Within r²SCAN, tetragonal SnGa$_3$Pd$_2$Sc$_6$ [I4mm] is found to have a mean atomic volume of 19.2 Å³ per atom.
Within PBEsol, orthorhombic NiY$_2$BaO$_5$(100) [Immm] (t$_{film}$ = 5.6 Å) (remark: not the ground state; doubtful: the cells may be in different spin or electronic states, so their differences needn't come from the stated change) is found to have a density of states within about 0.2 eV of the Fermi energy of 0.228 states/eV per atom and a spin polarization around the Fermi energy of -8.09 %.
CuS [F-43m] was studied in r²SCAN, where its lattice parameter a equals 5.165 angstrom, its mass per unit volume equals 4.608 g cm⁻³, its mean NN distance equals 2.237 angstrom and its mean bond length at the Cu site for 4-fold coordination equals 2.237 angstrom. When CuS (covellite, P63/mmc) is measured, the density is 4.64 g/cm³ (294.35 K, natural mineral). When CuS (zincblende, F-43m) is measured, a = 5.387 Å (film, electron diffraction).
Within HSE06, a neutral vacancy on the N sublattice (VN) (site 6 of 8) in monoclinic ordered In$_{0.25}$Al$_{0.75}$N [Pm] (calculated in a cell of 32 atoms) (remark: doubtful) is found to have a theoretical max. energy gap near E$_F$ of 2.841 eV, a net μ$_{spin}$ per cell of 0.500 μB and a max. atomic spin moment m$_s$ of 0.037 μB.
tetragonal Pd$_2$Cr$_3$(110) [I4/mmm] (t$_{film}$ = 5.9 Å) was studied in MS-B86bl (remark: doubtful), where its density of states within about 0.2 eV of the Fermi energy equals 1.287 states/eV per atom, its spin polarization around the Fermi energy equals 35.91 % and its max. atomic spin moment m$_s$ equals 3.260 μB.
The neutral Ge self-interstitial (Ge$_\text{i}$) in tetragonal Cu$_4$PdCa$_2$Ge$_3$ [P$\bar{4}$m2] (calculated in a cell of 30 atoms) was studied in mBEEF, where its density of states within about 0.4 eV of the Fermi energy equals 0.364 states/eV per atom.
W3Se3S2Te [Cm] was studied in HSE06+D3, where its theoretical VBM–CBM gap equals 1.32 eV.
monoclinic AlAg$_2$Te$_3$(010) [Cc] (t$_{film}$ = 6.6 Å) was studied in r²SCAN, where its density of states within about 0.2 eV of the Fermi energy equals 0.769 states/eV per atom.
Within PET-OMat-S (machine-learned potential), tetragonal TiCu$_4$Te$_4$ [I$\bar{4}$2m] is found to have a mean atomic volume of 24.2 Å³ per atom.
Within r²SCAN, tetragonal Pt$_2$Fe$_3$(101) [I4/mmm] (t$_{film}$ = 7.9 Å) is found to have a magnetic moment of 2.08 μB/atom.
Within HISS, the (001) surface of ZrPdSb [Pnma] (11.9 Å film) is found to have a density of states within about 0.2 eV of the Fermi energy of 0.509 states/eV per atom.
Mn substituting for Co in Mo2IrCo [P4/mmm] (1 in 8) was studied in PBEsol, where its substitutional energy equals 0.26 eV.
A neutral vacancy on the Mg sublattice (VMg) (next to 10 Mg and 2 Sn) in hexagonal SnNiMg$_{14}$ [P$\bar{6}$m2] (32-atom supercell, elemental reference states) was studied in r²SCAN (remark: doubtful: it includes the strain energy of another functional's geometry), where its energy of formation equals 0.85 eV.
tetragonal Cr$_2$WTiN$_2$(110) [P4mm] (t$_{film}$ = 6.2 Å) was studied in PET-OMat-S (machine-learned potential), where its surface energy equals 1.67 J/m^2.
Within r²SCAN, the (110) surface of Y3RuNi2 [P4/mmm] (9.4 Å film) is found to have a work function of 3.44 eV.
A S dopant on an O site (SO) (site 4 of 4) in orthorhombic Sn$_2$Ba$_3$O$_7$ [Cmmm] (sublattice concentration 1/14) was studied in r²SCAN+D3(BJ), where its substitutional energy equals 1.26 eV.